Simulation summary

With LDA, we obtain for a Sb-on-S substitution (Sb(S)) (next to 2 In and 1 Sc) in monoclinic ScInS₃ (space group Cc, #9) (1 in every 18 substituted) (remark: doubtful: it includes the strain energy of another functional's geometry) a substitutional energy of 2.4 eV.
Calculations on an In-on-Cd substitution (In(Cd)) in trigonal ordered Mg₀.₅Cd₀.₂₅Hg₀.₂₅Se (space group P3m1, #156) (1 in every 4 substituted) with r2SCAN yield a substitutional energy of 0.9 eV.
Calculations on a Ge-on-Al substitution (Ge(Al)) (3-fold site) in hexagonal Ba₃Al₅ (space group P6₃/mmc, #194) (1 in every 20 substituted) with PET-OMat-S (machine-learned potential) yield a substitutional energy of -0.7 eV.
With HSE06, we obtain for a Hg-on-In substitution (Hg(In)) in tetragonal Mg₉AgIn₂ (space group P4/mmm, #123) (1 in every 8 substituted) a substitutional energy of -0.2 eV.
Calculations on a Cu-on-Ti substitution (Cu(Ti)) in A15 Ti₃Ir (1 in every 24 substituted) with PBEsol yield a substitutional energy of 0.5 eV.
With MACE-MPA-0 (machine-learned potential), we obtain for a Cd-on-Pd substitution (Cd(Pd)) in tetragonal Y₂CoPdC (space group P4/mmm, #123) (1 in every 6 substituted) a substitutional energy of 1.1 eV.
With PBEsol, we obtain for a Cu-on-Au substitution (Cu(Au)) in L21 ZrAu₂In (1 in every 16 substituted) a substitutional energy of 0.6 eV.
Calculations on a Bi-on-Hg substitution (Bi(Hg)) (site 1 of 2) in monoclinic Cd₃Hg₂Zn₂S₇ (space group Cm, #8) (1 in every 6 substituted) with vdW-DF3-opt2 (remark: doubtful: it includes the strain energy of another functional's geometry) yield a substitutional energy of 0.7 eV.
With LDA, we obtain for a Bi-on-Te substitution (Bi(Te)) (site 2 of 2) in monoclinic Pb₄SnSe₂Te₃ (space group C2/m, #12) (1 in every 9 substituted) (remark: doubtful: it includes the strain energy of another functional's geometry) a substitutional energy of 1.5 eV.
Calculations on Pd substituting for Hf in 1T-HfTe2 (space group P-3m1) (1 in 9) with optPBE-vdW yield a substitutional energy of 2.3 eV.
Calculations on a Sb-on-Cd substitution (Sb(Cd)) in tetragonal ordered Mg₀.₄Cd₀.₂Zn₀.₄O (space group I4̄m2, #119) (1 in every 5 substituted) with PBEsol+D3 (remark: doubtful: it includes the strain energy of another functional's geometry) yield a substitutional energy of 1.5 eV.
With HSE06, we obtain for a Zr-on-Ta substitution (Zr(Ta)) in tetragonal TiTaCo₂Al₄ (space group P4mm, #99) (1 in every 4 substituted) a substitutional energy of -0.4 eV.